Calculated properties

Crystal & Space group & System & Theory & Remark & DOS within ~0.4 eV of E$_{F}$ [states/eV per atom] \\
\hline
SbPTe$_{3}$ & C2/m & - & OFR2 & - & 0.168 \\
Ag$_{2}$GeSbS$_{4}$ & Pmn2$_{1}$ & nitrogen dopant on a sulfur site (site 2 of 3), 1 in 16 & DFT (PBEsol) & doubtful: the cells may differ in a second way, such as a distortion that only some of them made, so their differences needn't come from the stated change & 0.152 \\
LaYGeSe & R3m & Si substituting for Ge, 1 in 7 & DFT (PBEsol) & doubtful: the average over energy may be far from the value at the Fermi level itself, and can even change the other way & 0.361 \\
Mg$_{2}$AuIn & P4/mmm & neutral gold vacancy defect, 32-atom cell & r2SCAN+D3(BJ)+SOC & - & 0.325 \\